DFT results

[PBE+D3] Sb₂SSeI₂ (Pmn2₁), Vac_I⁰ defect (site 1 of 2), calculated in a cell of 24 atoms (remark: doubtful): total magnetic moment per cell = 0.333 μ_B, largest local spin magnetic moment μ_spin = 0.089 μ_B
[GGA-PBE] 1T-HfSe2 (P-3m1), neutral Cu interstitial, 27-atom cell (remark: doubtful): total magnetic moment per cell = 0.270 μ_B, largest local spin magnetic moment μ_spin = 0.036 μ_B
[GGA-PBE] CuZn₂AlSe₄ (I4̄2m), Cd_Al defect, site fraction 1/4 (remark: doubtful): total magnetic moment per cell = 0.349 μ_B, largest local spin magnetic moment μ_spin = 0.062 μ_B
[LDA] ordered ZnGa₀.₅Al₁.₅O₄ (Cm), Vac_Al⁰ defect (site 2 of 3), calculated in a cell of 28 atoms (remark: doubtful: the moment doesn't fit the electron count, so bands are partly filled on this k-mesh): total magnetic moment per cell = 2.749 μ_B, largest local spin magnetic moment μ_spin = 0.358 μ_B
[r²SCAN] CdCl₂, Se_Cl defect in a sheet, site fraction 1/24: total magnetic moment per cell = 1 μ_B, largest local spin magnetic moment μ_spin = 0.487 μ_B
[GGA-PBEsol] Bi₂InSbTe₆, Pb_Bi defect (site 2 of 2) in a sheet, site fraction 1/4 (remark: doubtful: the moment doesn't fit the electron count, so bands are partly filled on this k-mesh): total magnetic moment per cell = 0.505 μ_B, largest local spin magnetic moment μ_spin = 0.039 μ_B
[GGA-PBEsol] MgFe₂O₄ (I4₁/amd), Fe_Mg⁰ defect, calculated in a cell of 28 atoms (remark: doubtful: the moment doesn't fit the electron count, so bands are partly filled on this k-mesh): total magnetic moment per cell = 4.869 μ_B, largest local spin magnetic moment μ_spin = 3.729 μ_B
[PBEsol+U] CaCrF₄ (I4/mcm), Cl_F defect, site fraction 1/16: total magnetic moment per cell = 16 μ_B, largest local spin magnetic moment μ_spin = 3.064 μ_B
[PBE+D4] ordered In₀.₅Al₀.₅N (R3m), Vac_Al⁰ defect, calculated in a cell of 28 atoms: total magnetic moment per cell = 2.997 μ_B, largest local spin magnetic moment μ_spin = 0.404 μ_B
[GGA-PBE] Mg₂ZnS₃ (Immm), Cu_Zn defect, site fraction 1/5 (remark: doubtful): total magnetic moment per cell = 1 μ_B, largest local spin magnetic moment μ_spin = 0.360 μ_B
[GGA-PBEsol] NaCuO (I4/mmm), Cd_Cu defect, site fraction 1/12 (remark: doubtful: the moment doesn't fit the electron count, so bands are partly filled on this k-mesh): total magnetic moment per cell = 0.565 μ_B, largest local spin magnetic moment μ_spin = 0.068 μ_B
[LDA] SrTiO₃ (P4/mmm), Vac_Sr⁰ defect, 30-atom supercell at +1.5% (001) epitaxial strain (remark: doubtful): total magnetic moment per cell = 0.257 μ_B, largest local spin magnetic moment μ_spin = 0.023 μ_B
[r2SCAN+D3(BJ)-ATM] LaBr2Cl (Pm), Ca substituting for La (next to 7 Br and 2 Cl), 25% Ca: total magnetic moment per cell = 1 μ_B, largest local spin magnetic moment μ_spin = 0.312 μ_B
[GGA-PBEsol] CdZnAsCl (R3m), Vac_Zn⁰ defect, calculated in a cell of 28 atoms (remark: doubtful): total magnetic moment per cell = 0.113 μ_B, largest local spin magnetic moment μ_spin = 0.012 μ_B
[GGA-PBEsol] Cd₃S₂Se (P3m1), Vac_Cd⁰ defect (next to 3 S and 1 Se), calculated in a cell of 24 atoms (remark: doubtful: the moment doesn't fit the electron count, so bands are partly filled on this k-mesh): total magnetic moment per cell = 0.871 μ_B, largest local spin magnetic moment μ_spin = 0.096 μ_B
[PBE+D3(BJ)] InGa7Se8 (Pm), Cl substituting for Se (site 8 of 8), 6.25% Cl (remark: doubtful: the moment doesn't fit the electron count, so bands are partly filled on this k-mesh): total magnetic moment per cell = 0.778 μ_B, largest local spin magnetic moment μ_spin = 0.088 μ_B
[vdW-DF-C09] ordered In₀.₇₅Ga₀.₂₅Se (Cm), Pb_Ga defect, +1% (101̄0) epitaxial strain, dopant fraction 1/4 (remark: doubtful: the moment doesn't fit the electron count, so bands are partly filled on this k-mesh): total magnetic moment per cell = 0.622 μ_B, largest local spin magnetic moment μ_spin = 0.135 μ_B
[GGA-PBEsol] RbH (I4/mmm), Hᵢ⁰ defect, 32-atom supercell at -2% (001) epitaxial strain (remark: doubtful): total magnetic moment per cell = 1 μ_B
[GGA-PBEsol] TaNbO₅ (Pm), Vac_Ta⁰ defect, calculated in a cell of 28 atoms (remark: doubtful: the moment doesn't fit the electron count, so bands are partly filled on this k-mesh): total magnetic moment per cell = 4.556 μ_B, largest local spin magnetic moment μ_spin = 0.892 μ_B
[GGA-PBE] ZrNBr, S_Br defect in a sheet, 12.5% S substitution (remark: doubtful): total magnetic moment per cell = 0.013 μ_B, largest local spin magnetic moment μ_spin = 0.041 μ_B
[GGA-PBEsol] ordered In₀.₅Ga₀.₅P₀.₂₅As₀.₇₅ (R3m), Ge_As defect (next to 1 Ga and 3 In), 8.33% Ge substitution (remark: doubtful: the moment doesn't fit the electron count, so bands are partly filled on this k-mesh): total magnetic moment per cell = 0.633 μ_B, largest local spin magnetic moment μ_spin = 0.112 μ_B
[GGA-PBE] ordered BiSbSe₀.₅Te₂.₅, Te_Bi⁰ defect (next to 1 Se and 5 Te) in a sheet, calculated in a cell of 20 atoms (remark: doubtful): total magnetic moment per cell = 0.049 μ_B, largest local spin magnetic moment μ_spin = 0.012 μ_B
[GGA-PBEsol] Cd2ZnSeSTe (Pmm2), Sb substituting for S (next to 2 Cd and 2 Zn), 1 in 4 (remark: doubtful: the moment doesn't fit the electron count, so bands are partly filled on this k-mesh): total magnetic moment per cell = 0.723 μ_B, largest local spin magnetic moment μ_spin = 0.314 μ_B
[optB88-vdW] SnSi₂ (P3m1), Vac_Sn⁰ defect (site 2 of 2), calculated in a cell of 24 atoms: total magnetic moment per cell = 0.010 μ_B, largest local spin magnetic moment μ_spin = 0.002 μ_B
[GGA-PBEsol] CuCrS₂ (R3m), Al_Cr defect, site fraction 1/7: total magnetic moment per cell = 18 μ_B, largest local spin magnetic moment μ_spin = 2.810 μ_B
[LDA] ordered Rb₀.₅K₀.₅H (R3̄m), Ba_K defect, site fraction 1/7 (remark: doubtful): total magnetic moment per cell = 0.333 μ_B, largest local spin magnetic moment μ_spin = 0.019 μ_B
[GGA-PBEsol] MgZnGeO4 (Imma), N substituting for O (next to 1 Ge, 1 Mg and 2 Zn), 1 in 16: total magnetic moment per cell = 1 μ_B, largest local spin magnetic moment μ_spin = 0.391 μ_B
[LDA] ordered W₀.₅Mo₀.₅S₀.₂₅Se₁.₇₅ (Cm), vanadium on the Mo site (site 2 of 2), 25% V substitution (remark: doubtful: the moment doesn't fit the electron count, so bands are partly filled on this k-mesh): total magnetic moment per cell = 0.548 μ_B, largest local spin magnetic moment μ_spin = 0.201 μ_B
[GGA-PBE] ordered SnGe₀.₅Si₁.₅N₄ (Pm), C_N defect (site 6 of 8), 6.25% C substitution: total magnetic moment per cell = 1 μ_B, largest local spin magnetic moment μ_spin = 0.441 μ_B
[PBEsol+D3(BJ)] AlS (P63mc), I substituting for S (site 1 of 4), 1 in 24 (remark: doubtful): total magnetic moment per cell = 0.271 μ_B, largest local spin magnetic moment μ_spin = 0.009 μ_B
[r²SCAN] Bi₃SbSe₃Te₃, Br_Se defect (next to 3 Bi) in a sheet, site fraction 1/6 (remark: doubtful): total magnetic moment per cell = 0.333 μ_B, largest local spin magnetic moment μ_spin = 0.026 μ_B
[GGA-PBE] WZ AlAs, Ge_Al defect, site fraction 1/24 (remark: doubtful): total magnetic moment per cell = 0.000 μ_B, largest local spin magnetic moment μ_spin = 0.000 μ_B